Simulation summary

formula  space group  system  functional  result
Li2MgPt  F-43m  -  DFT (r2SCAN)  share of sunlight that a flat surface absorbs 28 %; plasmonic quality −ε1/ε2 at 633 nm 0.90; reflectance at 633 nm 70 %; transmittance of daylight through a film 10 nm thick 36 %; contrast of the reflectance between polarisations at 633 nm 0 points; mean ε2 of the transitions between bands from 800 to 2500 nm 31.0
C15 SrPt2  -  -  DFT (r2SCAN)  share of sunlight that a flat surface absorbs 40 %; plasmonic quality −ε1/ε2 at 633 nm 0.49; reflectance at 633 nm 64 %; transmittance of daylight through a film 10 nm thick 27 %
Pt3Ga5Si  P3m1  -  DFT (r2SCAN)  share of sunlight that a flat surface absorbs 25 %; plasmonic quality −ε1/ε2 at 633 nm 1.97; reflectance at 633 nm 79 %; transmittance of daylight through a film 10 nm thick 51 %; contrast of the reflectance between polarisations at 633 nm 2 points; ratio of the second-greatest to the greatest of the three principal plasma energies 1
Ba6 Pd1 Pt1  R-3  -  DFT (r2SCAN)  share of sunlight that a flat surface absorbs 49 %; plasmonic quality −ε1/ε2 at 633 nm 0.40; reflectance at 633 nm 53 %; transmittance of daylight through a film 10 nm thick 47 %
BaMg3Cd2  P6/mmm  -  DFT (r2SCAN)  share of sunlight that a flat surface absorbs 30 %; plasmonic quality −ε1/ε2 at 250 nm 1.30; reflectance at 250 nm 59 %; transmittance of daylight through a film 10 nm thick 27 %; contrast of the reflectance between polarisations at 250 nm 4 points; ratio of the second-greatest to the greatest of the three principal plasma energies 0.88
S6 Ta3 Tl2  R32  -  r2SCAN+rVV10  share of sunlight that a flat surface absorbs 67 %; plasmonic quality −ε1/ε2 at 633 nm 0.00; reflectance at 633 nm 26 %
Hf2Te3I  P3m1  -  DFT (r2SCAN)  share of sunlight that a flat surface absorbs 63 %; plasmonic quality −ε1/ε2 at 633 nm 0.00; reflectance at 633 nm 40 %; transmittance of daylight through a film 10 nm thick 54 %
ThRu3C  Pm-3m  -  DFT (r2SCAN)  share of sunlight that a flat surface absorbs 50 %; plasmonic quality −ε1/ε2 at 633 nm 0.00; reflectance at 633 nm 45 %; transmittance of daylight through a film 10 nm thick 27 %
Ba1 P1 Ru1  P4/nmm  -  DFT (r2SCAN)  share of sunlight that a flat surface absorbs 58 %; plasmonic quality −ε1/ε2 at 633 nm 0.00; reflectance at 633 nm 40 %; transmittance of daylight through a film 10 nm thick 45 %
C1 Cd1 Mg6 Ta2  P-3m1  -  DFT (r2SCAN)  share of sunlight that a flat surface absorbs 23 %; plasmonic quality −ε1/ε2 at 532 nm 1.30; reflectance at 532 nm 78 %; transmittance of daylight through a film 10 nm thick 22 %
Li7 Sn3  P21/m  -  DFT (r2SCAN)  share of sunlight that a flat surface absorbs 52 %; plasmonic quality −ε1/ε2 at 800 nm 0.00; reflectance at 800 nm 45 %; transmittance of daylight through a film 10 nm thick 30 %; contrast of the reflectance between polarisations at 800 nm 27 points; ratio of the second-greatest to the greatest of the three principal plasma energies 0.92
Be2 Si1 Ta2  Cmcm  -  r2SCAN+rVV10  share of sunlight that a flat surface absorbs 46 %; plasmonic quality −ε1/ε2 at 633 nm 0.00; reflectance at 633 nm 51 %
In2MoS2  R3m  -  r2SCAN+rVV10  share of sunlight that a flat surface absorbs 35 %; plasmonic quality −ε1/ε2 at 633 nm 0.57; reflectance at 633 nm 66 %; transmittance of daylight through a film 10 nm thick 41 %; contrast of the reflectance between polarisations at 633 nm 6 points; ratio of the second-greatest to the greatest of the three principal plasma energies 1
Cu4 In1 Mg1  F-43m  -  DFT (r2SCAN)  share of sunlight that a flat surface absorbs 30 %; plasmonic quality −ε1/ε2 at 633 nm 0.05; reflectance at 633 nm 61 %; transmittance of daylight through a film 10 nm thick 18 %; contrast of the reflectance between polarisations at 633 nm 0 points; ratio of the second-greatest to the greatest of the three principal plasma energies 1
SrCaInN  Cmcm  -  r2SCAN+rVV10  share of sunlight that a flat surface absorbs 56 %; plasmonic quality −ε1/ε2 at 1064 nm 0.02; reflectance at 1064 nm 48 %; transmittance of daylight through a film 10 nm thick 38 %; contrast of the reflectance between polarisations at 1064 nm 66 points; ratio of the second-greatest to the greatest of the three principal plasma energies 0.81
Ba1 P2 Pd2  I4/mmm  -  DFT (r2SCAN)  share of sunlight that a flat surface absorbs 47 %; plasmonic quality −ε1/ε2 at 633 nm 0.03; reflectance at 633 nm 40 %; transmittance of daylight through a film 10 nm thick 56 %; contrast of the reflectance between polarisations at 633 nm 15 points
Hf2BTe  P63/mmc  -  DFT (r2SCAN)  share of sunlight that a flat surface absorbs 55 %; plasmonic quality −ε1/ε2 at 633 nm 0.00; reflectance at 633 nm 48 %; transmittance of daylight through a film 10 nm thick 41 %
Sc2PtAu  P4/mmm  -  DFT (r2SCAN)  share of sunlight that a flat surface absorbs 37 %; plasmonic quality −ε1/ε2 at 633 nm 0.89; reflectance at 633 nm 57 %; transmittance of daylight through a film 10 nm thick 62 %; contrast of the reflectance between polarisations at 633 nm 2 points; ratio of the second-greatest to the greatest of the three principal plasma energies 1
CuZrS2  P3m1  -  DFT (r2SCAN)  share of sunlight that a flat surface absorbs 65 %; plasmonic quality −ε1/ε2 at 633 nm 0.00; reflectance at 633 nm 31 %; transmittance of daylight through a film 10 nm thick 51 %; contrast of the reflectance between polarisations at 633 nm 2 points; ratio of the second-greatest to the greatest of the three principal plasma energies 1
Ge1 N1 Sr3  Pm-3m  -  DFT (r2SCAN)  share of sunlight that a flat surface absorbs 71 %; plasmonic quality −ε1/ε2 at 633 nm 0.00; reflectance at 633 nm 14 %
Nb1 Pb1 S2  P63/mmc  -  r2SCAN+rVV10  share of sunlight that a flat surface absorbs 52 %; plasmonic quality −ε1/ε2 at 633 nm 0.00; reflectance at 633 nm 38 %; transmittance of daylight through a film 10 nm thick 38 %; contrast of the reflectance between polarisations at 633 nm 17 points; ratio of the second-greatest to the greatest of the three principal plasma energies 1
In1 Ni2 Y2  Cmmm  -  DFT (r2SCAN)  share of sunlight that a flat surface absorbs 41 %; plasmonic quality −ε1/ε2 at 300 nm 0.36; reflectance at 300 nm 50 %; transmittance of daylight through a film 10 nm thick 30 %
zirconium monochloride  P-3m1  -  r2SCAN+rVV10  share of sunlight that a flat surface absorbs 59 %; plasmonic quality −ε1/ε2 at 1550 nm 0.00; reflectance at 1550 nm 35 %; contrast of the reflectance between polarisations at 1550 nm 10 points
Au1 Lu1 Pt1 Sc1  F-43m  -  DFT (r2SCAN)  share of sunlight that a flat surface absorbs 35 %; plasmonic quality −ε1/ε2 at 633 nm 0.88; reflectance at 633 nm 58 %; transmittance of daylight through a film 10 nm thick 57 %; contrast of the reflectance between polarisations at 633 nm 0 points; ratio of the second-greatest to the greatest of the three principal plasma energies 1
Ga1 N1 Ti2  P63/mmc  -  DFT (r2SCAN)  share of sunlight that a flat surface absorbs 45 %; plasmonic quality −ε1/ε2 at 633 nm 0.00; reflectance at 633 nm 51 %; transmittance of daylight through a film 10 nm thick 19 %; contrast of the reflectance between polarisations at 633 nm 6 points; ratio of the second-greatest to the greatest of the three principal plasma energies 1
Ti2SnSb3  Fmm2  -  DFT (r2SCAN)  share of sunlight that a flat surface absorbs 44 %; plasmonic quality −ε1/ε2 at 633 nm 0.00; reflectance at 633 nm 54 %; transmittance of daylight through a film 10 nm thick 17 %
F2 Li3 Mg1  R-3m  -  r2SCAN+rVV10  share of sunlight that a flat surface absorbs 41 %; plasmonic quality −ε1/ε2 at 633 nm 1.34; reflectance at 633 nm 56 %
SrSbSeF  C2/m  wavelength: 1042, thickness: 10  DFT (r2SCAN)  share of sunlight that a flat surface absorbs 50 %; transmittance of daylight through a film 10 nm thick 78 %; width of the hyperbolic range of photon energy 1.01 eV; contrast of the reflectance between polarisations at 1042 nm 69 points
Heusler AgAuZn2  -  -  DFT (r2SCAN)  share of sunlight that a flat surface absorbs 17 %; plasmonic quality −ε1/ε2 at 633 nm 6.98; reflectance at 633 nm 93 %; transmittance of daylight through a film 10 nm thick 51 %
Au2 Ca1  Imma  -  DFT (r2SCAN)  share of sunlight that a flat surface absorbs 40 %; plasmonic quality −ε1/ε2 at 633 nm 0.16; reflectance at 633 nm 48 %; transmittance of daylight through a film 10 nm thick 36 %; contrast of the reflectance between polarisations at 633 nm 38 points; ratio of the second-greatest to the greatest of the three principal plasma energies 0.89
LiSn  Pmma  -  DFT (r2SCAN)  share of sunlight that a flat surface absorbs 25 %; plasmonic quality −ε1/ε2 at 800 nm 0.28; reflectance at 800 nm 73 %; transmittance of daylight through a film 10 nm thick 19 %; contrast of the reflectance between polarisations at 800 nm 37 points; ratio of the second-greatest to the greatest of the three principal plasma energies 0.70
As1 Pd1 S1  Pnma  -  DFT (r2SCAN)  share of sunlight that a flat surface absorbs 50 %; transmittance of daylight through a film 200 nm thick 0.0 %